First-principles data

At the LAK on r2SCAN geometries level, an O atom (bonded to 1 In and 2 Ga; 2.80 Å from the defect) at an O vacancy holding two H (charge +2; as one H on metal and a hydroxyl; the missing O was bonded to 2 In, 1 Ga and 1 Zn; nearest metals Ga at 1.8 Å, In at 2.2 Å, Zn at 2.5 Å, In at 2.5 Å and In at 3.6 Å) in amorphous mixed oxide of indium, gallium and zinc in the atomic proportions 2:3:1 (remark: such values missed their lab check; a learned potential made the glass) shows a quadrupole coupling C_Q of ¹⁷O of 4.57 MHz. According to r2SCAN + Boltzmann transport with a constant relaxation time, ZrCo6Ge6 in P6/mmm (r2SCAN structure) (remark: this method missed its lab check on Hall coefficients for a constant mean free path; so anisotropic that a polycrystal's value can lie far from the mean) has an ordinary weak-field Hall coefficient at 295 K (negative if electron-like) (field along a) of 1.75 ×10⁻¹⁰ m³/C, an ordinary weak-field Hall coefficient at 295 K (negative if electron-like) (field along c) of 5.72 ×10⁻¹⁰ m³/C and an ordinary weak-field Hall coefficient at 295 K (negative if electron-like) (averaged over directions) of 3.08 ×10⁻¹⁰ m³/C. According to r2SCAN+rVV10, Ru_5 cluster on uncovered β-Si3N4(0001) (lowest flat-lying form) (remark: the surface is metastable, as it has a lower form) has a shortest Ru-Ru distance within the cluster of 2.21 Å, a shortest distance to a surface N atom of 1.94 Å, a net Bader charge on the cluster of 0.59 e, a net Hirshfeld spin moment on the cluster of 3.9 μB and an adhesion energy against the free cluster frozen in this shape (positive if bound) of 16.93 eV. At the r2SCAN+rVV10 level, a single Al adatom at a B-type step on Al(111) with Si in every other edge site (remark: this method missed its lab check on metal adatoms; the added element's arrangement is assumed) shows an adsorption energy at the step's foot, from the free atom (negative if bound) of -3.472 eV. According to r2SCAN+rVV10, an inhibitor layer of aniline (bound by aniline → aniline*) on amorphous HfO2 bearing 6.7 fluorine atoms per square nanometer (1.19 nm² cell) (remark: this method missed its lab check on layers' densities and losses; one patch of a glass that a learned potential made; the slab has a lower form) has a reaction energy per added molecule (from 0 to 0.8 per nm²) of -1.55 eV, a reaction energy per added molecule (from 0.8 to 1.7 per nm²) of -1.60 eV, a reaction energy per added molecule (from 1.7 to 2.5 per nm²) of -1.52 eV, a reaction energy per added molecule (from 2.5 to 3.3 per nm²) of -1.05 eV and a reaction energy per added molecule (from 3.3 to 4.2 per nm²) of -0.42 eV. According to ωB97M-V//PBE0-D3(BJ), gaseous VCl3(OEt) has a ground-state spin multiplicity of 2. At the scalar-relativistic PBE0 level, the Rb + Os system (two neutral atoms in free space) (lowest electronic state found, relative to the separate atoms) (remark: not checked against measurements) shows an interaction energy (0.35 Å apart) of 9539.2 eV, an interaction energy (0.4 Å apart) of 6558.0 eV, an interaction energy (0.45 Å apart) of 4621.0 eV, an interaction energy (0.5 Å apart) of 3283.5 eV, an interaction energy (0.6 Å apart) of 1728.6 eV and an interaction energy (0.7 Å apart) of 987.2 eV. According to PBEsol, L10 TiGa (r2SCAN structure) has a mean Fermi velocity of 4.71 ×10⁵ m/s.